Calculated properties

## ordered Hf0.5Zr0.5Si [No. 65], in the HfTiSi2 lattice
GGA-PBE results
density of states within about 0.2 eV of the Fermi level: 0.411 states/eV per atom
mean Fermi velocity: 4.937 10⁵ m/s

## Ga3AlN2As2 [No. 8], in the Ga3AlN2P2 lattice
GGA-PBEsol results
density of states within about 0.2 eV of the Fermi level: 0.052 states/eV per atom

## ordered CdSe0.5Te0.5 [No. 156], (0001)-plane biaxial strain: +1.6%
GGA-PBE results
energy relative to the unstrained cell: 3.139 meV/atom
mean in-plane stress, positive in tension: 1.064 GPa

## Ge2Ga2Se5 [P-3m1]
LDA (VWN) results
density of states within about 0.2 eV of the Fermi level: 0.195 states/eV per atom

## Pb2AlTaO6 [No. 123]
MACE-MPA-0 (machine-learned potential) results
volume: 12.7 Å³/atom

## InAgO [No. 67], pressure: 9 GPa
GGA-PBEsol results
density of states within about 0.2 eV of the Fermi level: 0.109 states/eV per atom

## NaMgF3 [No. 62], +4.5% strain applied along the [100] axis
r²SCAN results
electron effective mass: 0.54 m_e

## Ba2SrTi3O9 [No. 65], +1.6% strain applied along the [100] axis
GGA-PBEsol results
hole mass (harmonic mean over directions): 1.173 m_e
energy relative to the unstrained cell: 2.639 meV/atom
uniaxial stress, positive in tension: 4.517 GPa

## ordered Hf0.5Ti0.5S2, isolated sheet
r²SCAN results
ionization potential: 6.42 eV

## ZnAl2SiO6 [No. 164]
DFT-LDA results
hole mass (harmonic mean over directions): 1.366 m_e

## ZrTe2 [P-3m1]
PBE+D3(BJ) results
lattice constant a: 3.875 Å
lattice constant c: 6.540 Å
density: 6.763 g/cm³
mean distance to the nearest neighbour: 2.887 Å
expt.: a = 3.952 Å (CdI2 type), density 6.38 g/cm³

## HfSO4, isolated sheet
revPBE results
electron affinity: 4.71 eV

## ordered Sn0.25Ge0.625Si0.125 [No. 156]
GGA-PBEsol results
volume: 25.3 Å³/atom

## InGa2P3 [No. 119]
r²SCAN results
calculated smallest direct gap: 1.617 eV

## MgZr2N3Cl [P4/mmm]
GGA-PBEsol results
bulk modulus: 166 GPa

## SrPbTi2O6 [No. 123], (001) biaxial strain, ε_∥ = +1.5%, ε_⊥ = 0
revTPSS results
remark: doubtful
hole mass (harmonic mean over directions): 1.494 m_e